Calculated properties

Crystal  System  Functional  Total spin-up minus spin-down population of the As atoms [electrons]  Total spin-up minus spin-down population of the Co atoms [electrons]  Total spin-up minus spin-down population of the Ga atoms [electrons]
zinc-blende gallium arsenide  Co on the Ga site, q = -1, S = 3/2, approximately Td symmetry  DD-PBE0 on HSE06 geometries  0.46  2.33  0.21